{"formula": "4H-silicon carbide", "case": "oxygen replacing carbon (O_C), at the h site of C, total magnetic moment 0 μ_B for q = +2 and 1 μ_B for q = +1", "xc": "DD-r2SCAN", "(2+/+) thermodynamic transition level above the valence band edge [eV]": 2.22, "(2+/+) thermodynamic transition level below the conduction band edge [eV]": 1.28}
{"formula": "o-hafnium oxide", "sg": "Pca2₁", "case": "silicon replacing hafnium next to an oxygen self-interstitial (Si_Hf–Oᵢ), lowest-energy configuration for each charge state", "xc": "DD-r2SCAN", "remark": "not checked against measurements", "(+/0) thermodynamic transition level above the valence band edge [eV]": 1.58, "pressure coefficient of the (+1/0) transition level relative to the valence band maximum [meV/GPa]": -2, "d[E_C − ε(+1/0)]/dP [meV/GPa]": 14}
{"formula": "monoclinic zirconia", "sg": "P2₁/c", "case": "palladium replacing zirconium (Pd_Zr)", "xc": "r2SCAN with HSE06 band edges", "remark": "less sure for a partly filled d or f shell; a charge may not be stable; the host's gap may be too narrow", "acceptor ionization energy (0/-) [eV]": 2.48, "(0/-) thermodynamic transition level below the conduction band edge [eV]": 2.72, "(-/2-) thermodynamic transition level above the valence band edge [eV]": 2.51, "(-/2-) thermodynamic transition level below the conduction band edge [eV]": 2.70}
{"formula": "a vacancy of Se in free-standing monolayer WSe2 (2H) under 2% biaxial compression", "xc": "HSE", "remark": "such values missed their lab check", "acceptor ionization energy (0/-) [eV]": 1.79, "(0/-) thermodynamic transition level below the conduction band edge [eV]": 0.37, "ε(0/-1) vs. vacuum [eV]": -3.62}
{"formula": "β-silicon nitride", "case": "oxygen interstitial next to an oxygen interstitial (Oᵢ–Oᵢ), lowest-energy configuration for each charge state", "xc": "r²SCAN", "remark": "not checked against measurements", "acceptor ionization energy (0/-) [eV]": 1.33, "pressure coefficient of the (0/-1) transition level relative to the valence band maximum [meV/GPa]": -5, "d[E_C − ε(0/-1)]/dP [meV/GPa]": 20}
{"formula": "tungstenite (tungsten disulfide)", "sg": "P6₃/mmc", "case": "carbon replacing sulfur (C_S)", "xc": "HSE", "acceptor ionization energy (0/-) [eV]": 0.61, "(0/-) thermodynamic transition level below the conduction band edge [eV]": 0.98}